Calculated properties

compound & symmetry & case & functional & remark & result \\
\hline
Sn$_5$Si$_3$Ge$_8$ & Pm & P atom occupying a Ge lattice site (P$_{Ge}$) (site 2 of 8), 12.5% P & DFT (r2SCAN) & - & a 7.171 Å; lattice parameter b 4.199 Å; c 13.62 Å; average of the 4 shortest interatomic distances from the doping site 2.521 Å; atomic volume change ΔΩ/Ω$_0$ -0.647 % \\
Cu$_2$Sc$_2$Si$_3$ & P2$_1$/m & neutral Cu on the Sc site (Cu$_{Sc}$) (12-fold site), 28-atom cell, from the pure elements & hybrid DFT (HSE06) & doubtful: it includes the strain energy of another functional's geometry & formation enthalpy 3.05 eV \\
SnY$_3$Te$_2$ & C2/m & Zr atom occupying an Y lattice site (Zr$_{Y}$) (site 2 of 2), 1 in 15 & DFT-PBEsol & - & energy of substitution 1.46 eV \\
Ga$_2$Au$_2$YBa$_7$ & Imma & far pair & SOGGA & - & DOS near E$_F$ (about ±0.4 eV) 0.977 states/eV per atom \\
Mo$_4$V$_5$(110) & I4/mmm & 12.9 Å film & DFT-PBEsol & - & work function Φ 4.76 eV \\
BaAl2Te4 & P4/nbm & (101) surface, 7.8 Å film & hybrid DFT (HSE06) & - & surface energy σ 0.45 J m⁻² \\
weberite-type InAg$_2$MgF$_7$ & - & Ti atom occupying an In lattice site (Ti$_{In}$), 1 in 4 & DD-r2SCANH & - & M$_{tot}$ per cell 1 μ_B; maximum local spin moment 0.910 μ_B \\
In$_2$Pd & Fm$\bar{3}$m & - & MACE-MPA-0 (machine-learned potential) & - & atomic volume 22.6 Å³/atom \\